| compound | symmetry | case | theory | E$_{form}$ [eV] |
|---|---|---|---|---|
| Cd$_3$ZnSe$_4$ | P$\bar{4}$3m | neutral missing selenium atom, Se-rich | r2SCAN meta-GGA | 2.80 |
| spinel ZnGa2O4 | Fd-3m | neutral O vacancy, O-rich | DFT (PBEsol) | 4.92 |
| Ni$_5$ZrO$_4$(BO$_3$)$_2$ | Pnma | neutral missing nickel atom, Ni-rich | r²SCAN+U | 3.78 |
| barium gadolinium niobate (Ba$_2$GdNbO$_6$) | I4/m | neutral missing oxygen atom, O-rich | r2SCAN meta-GGA | 6.53 |
| CaCu3Ru4O12 | Im-3 | neutral O vacancy, O-rich | r2SCAN meta-GGA | 3.62 |
| tetragonal PbTiO3 | P4mm | neutral O vacancy, O-rich | r2SCAN meta-GGA | 5.28 |
| ErWN$_2$ | Pnma | neutral missing nitrogen atom, N-rich | r2SCAN meta-GGA | 2.41 |
| Sc2TeO6 | P321 | neutral O vacancy, O-rich | r2SCAN meta-GGA | 3.49 |
| KCd2Sb2 | P4/nmm | neutral Cd vacancy, Cd-rich | r²SCAN+rVV10 | 0.14 |
| Cu$_2$SnTeSe$_2$ | Imm2 | neutral missing copper atom, Cu-rich | r2SCAN meta-GGA | 0.31 |
| LaRhGe2 | Cmcm | neutral La vacancy, La-rich | r2SCAN meta-GGA | 4.86 |
| CsCuO$_2$ | Cmcm | neutral missing oxygen atom, O-rich | r2SCAN meta-GGA | 2.17 |
| Ti$_3$VGa$_2$N$_2$ | P3m1 | neutral missing gallium atom, Ga-rich | r2SCAN meta-GGA | 2.47 |
| Cu$_6$TiO$_8$ | I422 | neutral missing oxygen atom, O-rich | r2SCAN meta-GGA | 1.89 |
| BaLaCuSe$_3$ | Pnma | neutral missing selenium atom, Se-rich | r²SCAN+rVV10 | 4.18 |
| Sr$_2$Pd$_{12}$Ga$_7$ | P$\bar{6}$ | neutral missing gallium atom, Ga-rich | r2SCAN meta-GGA | 1.76 |
| Hg$_2$CdTe$_2$S | Cc | neutral missing mercury atom, Hg-rich | r²SCAN+rVV10 | 1.36 |
| LuTi7N8 | Fm-3m | neutral N vacancy, N-rich | r2SCAN meta-GGA | 2.91 |
| MgHg$_3$S$_4$ | I$\bar{4}$2m | neutral missing sulfur atom, S-rich | r²SCAN+rVV10 | 1.82 |
| ZrNb | P4/nmm | neutral missing niobium atom, Nb-rich | r2SCAN meta-GGA | 2.19 |
| Mg$_4$Te$_3$S | Pmm2 | neutral missing sulfur atom, S-rich | r2SCAN meta-GGA | 4.76 |
| BaLaAuS$_3$ | Cmcm | neutral missing sulfur atom, S-rich | r2SCAN meta-GGA | 2.39 |
| TmCuAgIn | F-43m | neutral Cu vacancy, Cu-rich | r2SCAN meta-GGA | 0.38 |
| AlTiN2 | R-3m | neutral N vacancy, N-rich | r2SCAN meta-GGA | 3.96 |
| CaBe$_2$N$_2$ | I4/mcm | neutral missing beryllium atom, Be-rich | r2SCAN meta-GGA | 5.31 |
| β-TaON | P21/c | neutral O vacancy, O-rich | r2SCAN meta-GGA | 5.87 |
| AgCuHgSiS$_4$ | I$\bar{4}$ | neutral missing copper atom, Cu-rich | r2SCAN meta-GGA | 0.67 |
| Ca$_3$AlSb$_3$ | Pnma | neutral missing aluminum atom, Al-rich | r²SCAN+rVV10 | 1.93 |
| Hg$_3$SeS$_2$ | Cc | neutral missing mercury atom, Hg-rich | r2SCAN meta-GGA | 1.83 |
| Bi2SbTe2S | P-3m1 | neutral Sb vacancy, Sb-rich | r²SCAN+rVV10 | 1.92 |
| BiPd$_3$O$_6$ | Cmmm | neutral missing oxygen atom, O-rich | r2SCAN meta-GGA | 1.51 |
| CuMg$_2$GaSe$_4$ | I$\bar{4}$2m | neutral missing copper atom, Cu-rich | r2SCAN meta-GGA | 0.72 |